DFT results

Formula, Symmetry, Functional, Remark, Excess enthalpy over a mechanical mixture of Pmmm TiHf2NbSi4 and Pmmm TaHf2NbSi4 [meV per atom]
Nb2Hf4TiTaSi8, "Cmmm, #65", PET-OMAD-S (machine-learned potential), doubtful: the cell and its end members may not have kept one structure, -0.239